zinc-blende GeSi, nickel interstitial defect (Ni_i), ordered model, neutral, 1e20 defects/cm³ by HSE06 (partly with r²SCAN force constants) + T-matrix and Boltzmann transport (remark: the same calculation in r2SCAN missed its lab check; the real, disordered material conducts heat much less well; rough, as an atom is too loosely held to be harmonic) → lattice thermal conductivity at 200 K 82.3 W/(m K), lattice thermal conductivity at 400 K 47.9 W/(m K), lattice thermal conductivity at 600 K 35.9 W/(m K)
α-cristobalite SiO2(101) with 4.9 single silanols per nm², O atom (in BCl3HHfO2; bonded to B and Hf; accepting an H bond from O) of the adsorbed product of the step B-O-H* + HfCl4 → B-O-HfCl3* + HCl (earlier: BCl3 binds at O-H and loses Cl as HCl, then H2O replaces the grafted group's Cl with OH, releasing HCl (twice)), coverage 0.61 per nm² by PBEsol ΔSCF on r²SCAN+rVV10 geometries (remark: not checked against measurements; the product may have lower forms) → core-level O 1s binding-energy shift (relative to O bonded to 2 H in gaseous H2O) -2.65 eV
clean RuAl(110) surface, C atom (bonded to 3 H and Al) of intact adsorbed AlMeCl2, coverage 1.00 per nm² by PBEsol ΔSCF on r²SCAN+rVV10 geometries (remark: its lab check passed, but had no case like this; at best metastable, as a reacted form is lower) → core-level C 1s binding energy (from the Fermi level, calibrated to one measured line) 283.06 eV
splitting of Mo(CO)(NO)* into co-products Mo(NO)* and CO* on the (321) face of molybdenum by rev-vdW-DF2 (remark: this method missed its lab check; a lower path, on which other bonds change too, may exist) → activation barrier from the adsorbed reactant 0.78 eV
hcp Ru (11-24)[1-100] symmetric tilt grain boundary containing Ti, substituting for Ru 1.2 Å from the boundary plane, one solute atom per 0.65 nm² by r2SCAN meta-GGA (remark: this method missed its lab check) → segregation energy from a substitutional site in bulk Ru (negative if bound) -0.27 eV
amorphous In-Ga-O with In:Ga = 1:1, O atom (bonded to 3 Ga; 2.53 Å from the defect) at an O vacancy holding two H (charge +2; as one H on metal and a hydroxyl; the missing O was bonded to 1 In and 2 Ga; nearest metals Ga at 1.6 Å, In at 2.1 Å, Ga at 2.7 Å, Ga at 3.0 Å and In at 3.2 Å) by HSE06 on r²SCAN geometries (remark: such values missed their lab check; a learned potential made the glass) → quadrupole coupling C_Q of ¹⁷O 4.68 MHz
adsorbate-free Ir (111) facet, Ti atom (in I2Ti; bonded to 2 I, and to 4 Ir of the surface) of reacted TiI4 (split into I2Ti (on Ir) and 2 × I (on Ir)), coverage 0.98 per nm² by r²SCAN+rVV10 (remark: other products may be lower) → bond length Ti-I 2.71 Å, shortest bond length Ti-Ir (to the surface) 2.34 Å, longest bond length Ti-Ir (to the surface) 3.06 Å, height above the adsorbate-free surface's top heavy atom 1.9 Å
Si(NH2)3-NHSi(OH)3 cluster model of silicon nitride at the third transition state of H3PO4-mediated Si–N bond hydrolysis in water, 3 further explicit waters, etchant at 1 mol/L, associative path; at this point: 2 H transfers by B3LYP-D4/C-PCM → Si-N distance (bond to the leaving group) 1.710 Å, magnitude of the imaginary frequency 1238 cm-1
amorphous InGaZnO4 of low density (5.24 g/cm³), Zn atom (neighbours O at 1.88, 2.02 and 2.22 Å; H at 1.60 Å; nearest metal Zn at 2.92 Å; 1.6 Å from the defect) at interstitial H (charge -1; as H on metal; nearest metals Zn at 1.6 Å, Zn at 2.6 Å, Ga at 2.7 Å, Zn at 3.1 Å and In at 3.1 Å) by LAK ΔSCF on r²SCAN geometries (remark: not checked against measurements; a learned potential made the glass; usually not the lowest form at this charge; without the cell's charged background, about 0.2 eV higher per unit of positive charge) → core-level Zn 2p binding-energy shift (relative to its element's mean in the defect-free film) -0.34 eV
substrate-free HfO2 film 5 cation layers thick, cut parallel to the (210) plane of the antipolar Pbca crystal, indexed on a 10.0 × 5.2 × 5.0 Å cell, bare by PBEsol on r²SCAN+rVV10 geometries (remark: not checked against measurements) → surface energy (mean of both faces) 1.79 J/m², energy relative to the bulk monoclinic (P21/c) phase 855.1 meV per cation, energy of the crystal that it was cut from relative to the bulk monoclinic (P21/c) phase 42.3 meV per cation, magnitude of the difference between its faces' vacuum levels 0.10 eV
cyclopentadienyl (Cp) adlayer on Rh(211), 1.07 nm² cell by r²SCAN+rVV10//rev-vdW-DF2 (remark: not checked against measurements; the slab's lower magnetic state isn't used) → mean formation energy per adsorbate (0.9 per nm², against CH4(g) and H2(g)) 3.93 eV, mean formation energy per adsorbate (1.9 per nm², against CH4(g) and H2(g)) 3.98 eV, mean formation energy per adsorbate (2.8 per nm², against CH4(g) and H2(g)) 4.23 eV, mean formation energy per adsorbate (3.7 per nm², against CH4(g) and H2(g)) 4.69 eV
Si(111) with every atop Si site capped by one H atom, ordered monolayer of the alkene C13H26 (Si-H* + R-CH=CH2 → Si-CH2CH2R*, R = undecyl), 5.21 molecules per nm², 2 per cell by BEEF-vdW on rev-vdW-DF2 geometries (remark: this kind of calculation missed its lab check; such changes were mostly too negative) → change in work function on coating (the step in the vacuum level, with no band bending) -0.83 eV
bare (110) face of tungsten, reaction C2H5S* → C2H4 + SH* at a full inhibitor layer of ethanethiol (bound by EtSH → C2H5S* + ½ H2; 6.1 per nm²), 1.48 nm² cell by optB88-vdW//r²SCAN+rVV10 (remark: r2SCAN+rVV10 missed its lab check on layers' densities and losses) → reaction energy (to the separated products) 1.32 eV
substitutional Mo on one Si site 4.6 Å below the Si-terminated NiSi2(111) surface, Mo relaxes off the site by rev-vdW-DF2 → height of Mo above the clean surface's top atoms -2.24 Å, displacement of Mo from the lattice site 2.38 Å, distance from Mo to the nearest Si 2.45 Å, distance from Mo to the nearest Ni 2.73 Å, Bader charge of Mo 0.10 e, largest displacement of a host atom 0.30 Å
a-In–Ga–Zn–O with cation ratio In:Ga:Zn = 1:4:1, 12 In atoms, defect-free, quenched sample 2 by HSE06 on r²SCAN geometries (remark: such values missed their lab check, which had only other elements; a learned potential made the glass) → mean size of the quadrupole coupling C_Q of ¹¹⁵In (over all) 221 MHz, mean size of the quadrupole coupling C_Q of ¹¹⁵In (over the 7 bonded to 5 O) 248 MHz, mean size of the quadrupole coupling C_Q of ¹¹⁵In (over the 4 bonded to 6 O) 177 MHz
bare (111) face of copper, reaction Ru(EtCp)2 → Ru(EtCp)* + EtCp* (Ru(EtCp)2 = bis(ethylcyclopentadienyl)ruthenium) at a full inhibitor layer of aniline (bound by aniline → C6H6N* + ½ H2; 5.4 per nm²), less one molecule per cell,, 1.48 nm² cell by r²SCAN+rVV10 (remark: not checked against measurements; a surface atom is drawn up, over an unknown barrier; the top may be a constrained point on the way into the layer) → transition-state energy (relative to the separated reactants) 4.72 eV, shift of the transition-state energy by the inhibitor (inhibited less uninhibited surface, each at its best site) 4.86 eV
decomposition of surface-bound Al(C2H5)I to surface-bound AlI and C2H5 on aluminum-terminated Al3Ta(110) by rev-vdW-DF2 (remark: the saddle has no imaginary mode on a rigid slab) → Al-C distance in the transition state (breaking bond) 3.49 Å, net Bader charge on the adsorbate in the transition state -1.02 e, zero-point correction to the forward barrier -0.02 eV
clean TiN(100) surface, Si atom (bonded to 4 Cl, and to N of the surface) of intact adsorbed SiCl4, coverage 0.86 per nm² by PBEsol ΔSCF on r²SCAN+rVV10 geometries (remark: not checked against measurements; at best metastable, as a reacted form is lower) → core-level Si 2p3/2 binding-energy shift (relative to Si bonded to 4 Cl in gaseous SiCl4, after adding the adsorbate-free surface's work function) -5.19 eV
polar orthorhombic (Pca21) Hf0.5Zr0.5O2 with Ba on 6.25% of the cation sites and compensating vacancies on 3.12% of the O sites, stress-free, one quasi-random Hf15Zr15Ba2O62 cell, uniform polarization reversal with oxygen crossing the cation planes, through Pbcm by DFT-LDA (remark: the same calculation in r2SCAN+rVV10 missed its lab check; real films switch at far lower fields) → intrinsic coercive field from the path's steepest slope (forward) 16.9 MV/cm, intrinsic coercive field from the path's steepest slope (backward) 17.9 MV/cm
P21/c HfO2 with 12.5% of the cations replaced by Al, charge-balanced by O vacancies at 3.12% site concentration, clamped to the polar phase's (111) plane at 0% biaxial strain, in its own lowest orientation, one quasi-random Hf28Al4O62 cell by DFT-LDA (remark: not checked against measurements) → mean static permittivity (at fixed strain) 20.5, static permittivity normal to the film (at fixed strain, with its long axis at about 55° to the film's normal, its twofold axis at about 55° to the film's normal and the normal within its acute angle) 17.7, mean optical permittivity 4.74, lowest principal static permittivity (at fixed strain) 14.9, middle principal static permittivity (at fixed strain) 19.2, highest principal static permittivity (at fixed strain) 27.5
the gas-phase dissociation GeOBr2⁺ → GeOBr⁺ (rearranged) + Br by ωB97M-V//ωB97X-D3(BJ) (remark: not checked against measurements; unsure, as CCSD(T) disagrees) → dissociation energy at 0 K 1.37 eV
Cl atom loss from gaseous NiCl2(OH2) to form NiCl(OH2) by B2GP-PLYP-D3(BJ)//ωB97X-D3(BJ) (remark: not checked against measurements) → bond dissociation energy at 0 K 2.85 eV
Ru single atom + V_Se(top) + V_Se(bottom), same column, in free-standing 1H-WSe2 monolayer, where it lands by r²SCAN+rVV10 → Bader charge of Ru -0.02 e, Hirshfeld moment of Ru 1.78 μB, net spin moment 2 μB, shortest Ru-W distance 2.58 Å
gas-phase ion-pair formation e⁻ + Mo(PhEt)(CO)2 → Mo(PhEt)(CO)⁻ + CO⁺ + e⁻, PhEt: ethylbenzene by B2GP-PLYP-D3(BJ)//ωB97X-D3(BJ) (remark: not checked against measurements) → thermochemical threshold energy at 0 K 15.38 eV